First-principles data

BaCuGe₃ (No. 107) by PBEsol+D3(BJ) → density of states within about 0.4 eV of the Fermi level 0.283 states/eV per atom
ZrCoPt₂, film with its surfaces parallel to the (100) planes, thickness ≈ 8 Å, indexed as {110} in the underlying tetragonal cell, Ir substituted for the outermost Co by DFT-PBEsol → net magnetic moment 0.17 μB per atom
Rb₂CuF₅ (No. 123) by HISS (remark: doubtful) → calculated widest gap near the Fermi level 4.544 eV
ordered SiTe₀.₂₅S₁.₇₅ (No. 1) by B3PW91 → calculated band gap 3.47 eV
Ir₂Co₃(110) surface (No. 139), 7.5 Å slab by DFT-PBEsol → mean distance to the nearest neighbour 2.401 Å, distance between the film's outermost nuclei 5.559 Å, shortest distance between two atoms 2.327 Å
TaMoS₃Se (No. 164), V_{S}× (site 1 of 3), supercell size: 36 atoms, reference: pure elements by PET-OMat-S (machine-learned potential) (remark: doubtful: it includes the strain energy of another functional's geometry) → formation energy 2.94 eV
LaMn7O12 (Im-3), Ge substituting for Mn (4-fold site), 1 in 14 by HSE03 → net spin moment of the cell 53 μB, largest spin moment on one atom 3.746 μB
Ca₂RuCuO₆ (No. 146) by DFT-PBEsol → volume 11.2 Å³ per atom
Ir₂CoAl₄(0001) surface (No. 166), 6.6 Å slab by r²SCAN+rVV10 → surface energy 1.88 J/m²
PbB₂Se₄ (No. 97) by r²SCAN+rVV10 → volume 21.9 Å³ per atom
ZrAuCu(112̄0) surface (No. 187), 8.9 Å slab by DFT-PBEsol → work function 4.44 eV
MnCoAlB2 (Amm2), (010) surface, 7.2 Å film by DFT-PBEsol → density of states within about 0.2 eV of the Fermi level 0.658 states/eV per atom, spin polarisation near the Fermi level -5.41 %, largest spin moment on one atom 2.219 μB